[r²SCAN with spin–orbit coupling] A15 Mo₃Ge (remark: not checked against measurements): combined area of the spin-up and spin-down Fermi surfaces = 32.0 Å⁻², mean Fermi velocity v_F = 6.40 ×10⁵ m/s, DOS at E_F = 0.477 states/(eV atom)
[LAK] Al2 Li1 Rh1 (Fm3̄m, no. 225) (remark: not checked against measurements): combined area of the spin-up and spin-down Fermi surfaces = 36.5 Å⁻², mean Fermi velocity v_F = 9.27 ×10⁵ m/s, DOS at E_F = 0.347 states/(eV atom)
[hybrid DFT (HSE06)] A15 Mo3Si (Pm-3n) (remark: not checked against measurements): combined area of the spin-up and spin-down Fermi surfaces = 31.8 Å⁻², mean Fermi velocity v_F = 7.65 ×10⁵ m/s, DOS at E_F = 0.387 states/(eV atom)
[TASK] L12 PtCu₃ (remark: not checked against measurements): combined area of the spin-up and spin-down Fermi surfaces = 35.1 Å⁻², mean Fermi velocity v_F = 9.04 ×10⁵ m/s, DOS at E_F = 0.369 states/(eV atom)
[hybrid DFT (HSE06)] CrB-type YSi (remark: not checked against measurements): combined area of the spin-up and spin-down Fermi surfaces = 17.3 Å⁻², mean Fermi velocity v_F = 5.99 ×10⁵ m/s, DOS at E_F = 0.409 states/(eV atom)
[DFT (r2SCAN)] YNi2Si2 (I4/mmm) (remark: not checked against measurements): combined area of the spin-up and spin-down Fermi surfaces = 29.6 Å⁻², mean Fermi velocity v_F = 5.45 ×10⁵ m/s, DOS at E_F = 0.626 states/(eV atom)
[DFT (PBEsol)] L12 Zr₃Al (remark: not checked against measurements): combined area of the spin-up and spin-down Fermi surfaces = 21.3 Å⁻², mean Fermi velocity v_F = 4.27 ×10⁵ m/s, DOS at E_F = 0.655 states/(eV atom)
[TASK] Li2RhAl (F-43m) (remark: not checked against measurements): combined area of the spin-up and spin-down Fermi surfaces = 31.3 Å⁻², mean Fermi velocity v_F = 9.62 ×10⁵ m/s, DOS at E_F = 0.274 states/(eV atom)
[RPBE] YMgCu4 (F-43m) (remark: not checked against measurements): combined area of the spin-up and spin-down Fermi surfaces = 22.9 Å⁻², mean Fermi velocity v_F = 5.68 ×10⁵ m/s, DOS at E_F = 0.428 states/(eV atom)
[TASK] hcp Ca (remark: not checked against measurements): combined area of the spin-up and spin-down Fermi surfaces = 22.2 Å⁻², mean Fermi velocity v_F = 6.10 ×10⁵ m/s, DOS at E_F = 1.08 states/(eV atom)
[r²SCAN with spin–orbit coupling] Al2 Ni1 Sc1 (Cmcm, no. 63) (remark: not checked against measurements): combined area of the spin-up and spin-down Fermi surfaces = 19.2 Å⁻², mean Fermi velocity v_F = 5.37 ×10⁵ m/s, DOS at E_F = 0.401 states/(eV atom)
[DFT (r2SCAN)] filled Re3B-type V₃PN (remark: not checked against measurements): combined area of the spin-up and spin-down Fermi surfaces = 26.5 Å⁻², mean Fermi velocity v_F = 3.15 ×10⁵ m/s, DOS at E_F = 0.632 states/(eV atom)
[r²SCAN with spin–orbit coupling] CsCl-type LiAg (Pm3̄m, no. 221) (remark: not checked against measurements): combined area of the spin-up and spin-down Fermi surfaces = 31.0 Å⁻², mean Fermi velocity v_F = 11.9 ×10⁵ m/s, DOS at E_F = 0.274 states/(eV atom)
[DFT (PBEsol)] V₂AlC MAX phase (P6₃/mmc, no. 194) (remark: not checked against measurements): combined area of the spin-up and spin-down Fermi surfaces = 25.4 Å⁻², mean Fermi velocity v_F = 3.90 ×10⁵ m/s, DOS at E_F = 0.593 states/(eV atom)
[RPBE] Ag1 Pt5 Si1 (P4/mmm, no. 123) (remark: not checked against measurements): combined area of the spin-up and spin-down Fermi surfaces = 35.6 Å⁻², mean Fermi velocity v_F = 5.55 ×10⁵ m/s, DOS at E_F = 0.816 states/(eV atom)
[DFT (r2SCAN)] LuPdAl (P-62m) (remark: not checked against measurements; the lattice has imaginary phonons at 295 K in one or more functionals): combined area of the spin-up and spin-down Fermi surfaces = 24.7 Å⁻², mean Fermi velocity v_F = 5.72 ×10⁵ m/s, DOS at E_F = 0.562 states/(eV atom)
[r²SCAN with spin–orbit coupling] In1 Pd3 (Pm3̄m, no. 221) (remark: not checked against measurements): combined area of the spin-up and spin-down Fermi surfaces = 29.9 Å⁻², mean Fermi velocity v_F = 5.66 ×10⁵ m/s, DOS at E_F = 0.741 states/(eV atom)
[r²SCAN with spin–orbit coupling] Lu1 Pt2 Si2 (I4/mmm, no. 139) (remark: not checked against measurements; the lattice has imaginary phonons at 295 K in one or more functionals): combined area of the spin-up and spin-down Fermi surfaces = 24.9 Å⁻², mean Fermi velocity v_F = 5.90 ×10⁵ m/s, DOS at E_F = 0.494 states/(eV atom)
[LAK] hexagonal ReB₂ (remark: not checked against measurements): combined area of the spin-up and spin-down Fermi surfaces = 27.7 Å⁻², mean Fermi velocity v_F = 8.77 ×10⁵ m/s, DOS at E_F = 0.198 states/(eV atom)
[hybrid DFT (HSE06)] β-WB (remark: not checked against measurements): combined area of the spin-up and spin-down Fermi surfaces = 41.5 Å⁻², mean Fermi velocity v_F = 9.12 ×10⁵ m/s, DOS at E_F = 0.327 states/(eV atom)
[TASK] 4H-Ag (P6₃/mmc, no. 194) (remark: not checked against measurements): combined area of the spin-up and spin-down Fermi surfaces = 35.8 Å⁻², mean Fermi velocity v_F = 15.9 ×10⁵ m/s, DOS at E_F = 0.249 states/(eV atom)
[DFT (PBEsol)] Hf2 In1 Pd2 (P4/mbm, no. 127) (remark: not checked against measurements; the lattice has imaginary phonons at 295 K in one or more functionals): combined area of the spin-up and spin-down Fermi surfaces = 19.0 Å⁻², mean Fermi velocity v_F = 4.89 ×10⁵ m/s, DOS at E_F = 0.517 states/(eV atom)
[DFT (r2SCAN)] AuCu3-type YSn3 (Pm-3m) (remark: not checked against measurements): combined area of the spin-up and spin-down Fermi surfaces = 33.6 Å⁻², mean Fermi velocity v_F = 11.0 ×10⁵ m/s, DOS at E_F = 0.545 states/(eV atom)
[DFT (r2SCAN)] L21 Pd₂HfAl (remark: not checked against measurements; the lattice has imaginary phonons at 295 K in one or more functionals): combined area of the spin-up and spin-down Fermi surfaces = 27.4 Å⁻², mean Fermi velocity v_F = 5.42 ×10⁵ m/s, DOS at E_F = 0.542 states/(eV atom)